{"formula": "InBSb2", "sg": "R3m", "xc": "MACE-MPA-0 (machine-learned potential)", "cell volume per atom [A^3/atom]": 26.2}